Pd on Al's site in wurtzite AlN (P63mc) (charge +2, spin 1/2, about Cs symmetry, nucleus: Al with 4 N at 1.86 to 1.90 Å, 3.21 Å from the atom with the most spin, mean of 2 alike) was studied in DD-PBE0 on HSE06 geometries (remark: the isotropic part lacks core polarization), where its ²⁷Al isotropic hyperfine coupling constant equals -4.04 MHz and its ²⁷Al anisotropic hyperfine constant b (A∥ = a + 2b) equals 1.63 MHz.

Within HSE06, a complex of a tungsten substitutional on hafnium and an aluminum substitutional on zirconium in ordered Hf0.5Zr0.5O2 (Pc, monoclinic) (polar orthorhombic phase, Hf and Zr in alternate (001) planes, charge +2, spin 1/2, about C1 symmetry, nucleus: Zr with 7 O at 2.06 to 2.30 Å, 3.64 Å from the atom with the most spin) (remark: the isotropic part is numerically unsure by about 3 MHz; the isotropic part lacks core polarization) is found to have an isotropic component of the ⁹¹Zr hyperfine tensor of 3.91 MHz.

the reaction Pt(Cp)* + O* → Pt(cyclo[CCHCHCHCH])* + OH* on Pt(111) was studied in harmonic transition-state theory on optB88-vdW//rev-vdW-DF2 (remark: the same calculation in rev-vdW-DF2 missed its lab check on barriers; an adsorbate's ring lies on the surface, and has nearly left its metal), where its log10 of the reverse rate constant in s⁻¹ at 300 °C, per site at unit coverages equals 6.0.

substitutional Sn at a top-layer Si site of the Si/Ti-terminated TiSi(210) surface (a > c > b) was studied in rev-vdW-DF2 (remark: run without spin, though it may be magnetic), where its height of Sn relative to the top atomic plane of the clean surface equals 0.45 Å, its Sn offset from the lattice site equals 0.45 Å, its nearest-neighbor Sn–Si distance equals 2.62 Å, its nearest-neighbor Sn–Ti distance equals 2.73 Å, its net Bader charge of Sn equals -0.78 e and its maximum host-atom displacement equals 0.11 Å.

Ni_i in amorphous Si4O5N2 (0 charge state, average over supercells) was studied in DD-PBE0 on r2SCAN geometries (remark: not checked against measurements; a learned potential made the glass; a saddle is unconfirmed), where its effective migration barrier over 10 Å, measured from the lowest site equals 2.71 eV.

Within rev-vdW-DF2, H in-diffusion at the Al-terminated (110) surface of γ-TiAl (indices of the four-atom cell, 1.5 H atoms/nm², from its most stable site up to 2.15 Å deep to that 2.15 to 5 Å deep) (remark: not checked against measurements) is found to have an overall energy barrier without zero-point correction of 0.47 eV, a barrier zero-point correction ΔZPE of 0.06 eV and a preexponential factor A at 300 °C of 5.7e+12 s⁻¹.

An O atom (bonded to 1 In, 1 Ga and 1 Zn at 1.83 to 2.17 Å) in amorphous oxide with a metal composition of In:Ga:Zn = 1:3:2 (sample 6, generated by quenching, no defect introduced) was studied in r2SCAN (remark: such values missed their lab check; a learned potential made the glass), where its ¹⁷O C_Q equals 5.34 MHz and its EFG asymmetry parameter η equals 0.22.

Within r2SCAN+rVV10, a 4-atom Co cluster on bare RuAl(110) (unreacted with the surface) (remark: this method missed its lab check; a larger cell may hold a lower, longer shape; the program warned about an electronic state; the slab's magnetism may be an artefact) is found to have an energy difference between heaped or upright and flat-lying structures (former minus latter) of 1.46 eV.

Within r2SCAN+rVV10, Hf0.5Zr0.5O2:Ca (Pca2₁, 6.25% cation-site substitution, 3.12% of O sites vacant for charge balance) ((001) layer under equibiaxial strain of -2%, one Hf15Zr15Ca2O62 special quasi-random cell, domain-wall-free switching through Pbcm with oxygen displaced across the cation layers) (remark: not checked against measurements) is found to have an activation barrier for ferroelectric switching of 124.1 meV per formula unit, a relative energy of the reversed state (initial state = 0, dopants not redistributed) of 1.4 meV per formula unit and a half of the polarisation reversal 2P_s along the c-axis of 63.7 μC/cm2.

a bilayer of HfSSe (Se-Hf-S from the bottom) on HfSSe (S-Hf-Se from the bottom) in AbC AbC stacking (site order: bottom to top, uppercase = anion) was studied in r2SCAN+rVV10 (remark: not checked against measurements), where its VBM at Γ relative to the vacuum level above equals -6.093 eV, its layer 1 contribution to the VBM (layers counted from the bottom) equals 50 %, its layer 2 contribution to the VBM (layers counted from the bottom) equals 50 %, its conduction band edge at M with respect to the vacuum level above the slab equals -5.008 eV, its layer-projected weight of the conduction band minimum (CBM) on layer 1 from the bottom equals 50 % and its layer-projected weight of the conduction band minimum (CBM) on layer 2 from the bottom equals 50 %.

A complex of a scandium substitutional on zirconium and a germanium substitutional on zirconium in monoclinic zirconia (charge 0, spin 1/2, about C1 symmetry, nucleus: Zr with 7 O at 2.04 to 2.33 Å, 2.17 Å from the atom with the most spin) was studied in r2SCAN on HSE06 geometries (remark: a lower, rearranged state exists; the isotropic part is numerically unsure by about 3 MHz; the isotropic part lacks core polarization; in a test radical the isotropic part was over 25% off the all-electron value), where its isotropic component of the ⁹¹Zr hyperfine tensor equals 11.1 MHz.

Within r2SCAN, W on Ti's site in amorphous Ru50Ti50 (mean over sites) (remark: not checked against measurements; a learned potential made the glass; only 1 site gave a value) is found to have a substitutional formation energy referenced to bulk W and bulk Ti of 1.17 eV.

A complex of a zirconium substitutional on hafnium and a carbon substitutional on oxygen in monoclinic hafnium oxide (charge +3, spin 1/2, on the O site with 3 Hf at a mean 2.08 Å, about C1 symmetry, nucleus: Zr with 6 O at 2.01 to 2.22 Å and 1 C at 2.63 Å, part of the defect, 2.63 Å from the atom with the most spin) was studied in r2SCAN on HSE06 geometries (remark: the isotropic part lacks core polarization; in a test radical the isotropic part was over 25% off the all-electron value), where its axial hyperfine parameter b of ⁹¹Zr (defined by A∥ = a + 2b) equals -0.80 MHz.

Within r2SCAN ΔSCF on r2SCAN+rVV10 geometries, a C atom (bonded to 2 C and F; one of 2 alike) of intact adsorbed hexafluorobutadiene on TiO2(101) (anatase, clean surface) (coverage = 0.86/nm2) (remark: its lab check passed, but had no case like this; at best metastable, as a reacted form is lower) is found to have a C 1s binding energy (referenced to the vacuum level of the adsorbate-free surface, calibrated to one measured line) of 293.51 eV.

Within r2SCAN on HSE06 geometries, a complex of a zinc substitutional on gallium and an iron substitutional on gallium in monoclinic gallium oxide (charge +2, spin 3, on the Ga site with 4 O at a mean 1.84 Å and the Ga site with 6 O at a mean 2.00 Å, about C1 symmetry, nucleus: Ga with 4 O at 1.82 to 1.87 Å, 6.59 Å from the atom with the most spin) (remark: the ground state is unsure; the isotropic part lacks core polarization; in a test radical the isotropic part was over 25% off the all-electron value) is found to have a Fermi contact term for ⁶⁹Ga of -12.8 MHz and an axial hyperfine coupling constant b of ⁶⁹Ga (with A∥ = a + 2b) of 0.25 MHz.

An O atom (of a hydroxyl; neighbours Ga at 1.90 Å (which has 4 O), Zn at 2.14 Å (4 O), Zn at 2.33 Å (4 O); H at 0.989 Å; 0.99 Å from the defect) at interstitial H (charge +1; as a hydroxyl; nearest metals Ga at 2.4 Å, Ga at 2.6 Å, Zn at 2.6 Å, Zn at 2.6 Å and Zn at 2.6 Å) in amorphous Ga-Zn oxide (Ga:Zn = 1:1) was studied in r2SCAN with half a core hole (remark: such values missed their lab check; a learned potential made the glass; includes a lasting rearrangement of the glass), where its O K-edge absorption onset shift relative to the same atom without the defect equals 1.93 eV and its shift of the intensity-weighted mean energy of the O K-edge absorption vs. the same atom with the defect absent equals 1.55 eV.